Calculated properties

r2SCANh predicts that SnSH2 [Cm, no. 8] (on the lattice of GeSH2) has a calculated smallest direct gap of 3.107 eV. HISS gives yttrium aluminum gallium nitride (Y6AlGaN2) [Fm-3m, no. 225] a volume of 21.3 Å³/atom.